Simulation summary

rev-vdW-DF2 run on HCl* → Cl* + H* on CoSi2(111), Si termination, N precoverage 5.4 nm⁻², 1.12 nm² cell (remark: the surface itself rearranges; counts from the reactant's rearranged layer; may include a further rebuilding of the surface; the layer is metastable) finished: d_TS(Cl-H), breaking bond = 1.48 Å, absolute value of the transition-state imaginary frequency, frozen slab = 519 cm-1, net adsorbate charge at the transition state from Bader analysis = -0.20 e, ZPE correction to E_a,fwd = -0.09 eV
PBEsol ΔSCF on r2SCAN+rVV10 geometries run on hydroxylated β-Ga2O3(010), with 5.8 terminal OH and 5.8 bridging OH per nm², surface O atom (bonded to 2 Ga, and to Mg of the adsorbate; 1.8 Å below the adsorbate-free surface's top heavy atom) beside the adsorbed product of the step O-H* + MgCp2 → O-Mg(C5H5)* + CpH, coverage 0.73 per nm² (remark: its lab check passed, but had no case like this; the product may have lower forms) finished: O 1s binding energy (referenced to the vacuum level of the adsorbate-free surface, calibrated to one measured line) = 535.23 eV, XPS chemical shift of O 1s from the substrate component = -0.54 eV